Calculations on ordered Ge0.5Si0.5O2 (space group I41md) with SCAN yield a direction-averaged hole mass m_h (harmonic mean) of 1.310 m_e.
With PBEsol+U, we obtain for NaCrSe2 (space group R-3m) a direction-averaged hole mass m_h (harmonic mean) of 0.482 m_e and a maximum site-projected spin moment of 3.423 μB. As measured, it has an ordered moment of 2.3 μB (for Cr, neutron diffraction).
Calculations on KScTi2O6 (space group I-42m) with DFT-PBEsol yield a direction-averaged hole mass m_h (harmonic mean) of 1.067 m_e.
Calculations on Pb7Bi4Se13 (space group C2/m) (+0.5% uniaxial strain along [100]) with DFT-PBEsol yield a direction-averaged hole mass m_h (harmonic mean) of 1.314 m_e, a strain-induced change in total energy of 0.091 meV/atom and a uniaxial stress (tension positive) of 0.215 GPa.
Calculations on GaAl6As6Sb (space group R3m) (-1.5% biaxial strain in the (0001) plane, other dimensions held) with DFT-PBE (remark: doubtful: the gap is so narrow that the bands may be inverted) yield a direction-averaged hole mass m_h (harmonic mean) of 0.252 m_e.
Calculations on YSc2InN4 (space group P1) with DFT (LDA) yield a direction-averaged hole mass m_h (harmonic mean) of 0.370 m_e.
Calculations on Ge2N2O (space group Cmc21) with DFT-PBE yield a direction-averaged hole mass m_h (harmonic mean) of 1.549 m_e.
With optB86b-vdW, we obtain for NaNbO3 (space group R3c) (-0.75% uniaxial strain along [0001]) (remark: doubtful) a direction-averaged hole mass m_h (harmonic mean) of 2.950 m_e.
With DFT-r2SCAN, we obtain for ordered Ge0.3125Si0.6875 (space group Pm) (+1% biaxial strain in the (001) plane, other dimensions held) a direction-averaged hole mass m_h (harmonic mean) of 0.172 m_e, a strain-induced change in total energy of 2.871 meV/atom and a mean in-plane normal stress in the tension-positive convention of 2.248 GPa.
With r²SCAN+D3(BJ), we obtain for S (space group P3221) a direction-averaged hole mass m_h (harmonic mean) of 1.446 m_e.
With DFT (LDA), we obtain for In2GaAlP4 (space group P-4m2) (-0.5% biaxial strain in the (001) plane) a direction-averaged hole mass m_h (harmonic mean) of 0.197 m_e.
With DFT (LDA), we obtain for a sheet of ZrSSe a direction-averaged hole mass m_h (harmonic mean) of 0.185 m_e.
With PBE+D3(BJ), we obtain for MgZn2O3 (space group Cmc21) (remark: doubtful) a direction-averaged hole mass m_h (harmonic mean) of 0.778 m_e.
With WC, we obtain for rock salt LiCl (-2% biaxial strain in the (001) plane) a direction-averaged hole mass m_h (harmonic mean) of 1.051 m_e.
Calculations on HfTiI8 (space group P2) (+1% uniaxial strain along [100], other dimensions held) with DFT-PBE yield a direction-averaged hole mass m_h (harmonic mean) of 0.669 m_e.
With DFT-r2SCAN, we obtain for K4ZnP2 (space group C2221) (remark: doubtful) a direction-averaged hole mass m_h (harmonic mean) of 4.369 m_e.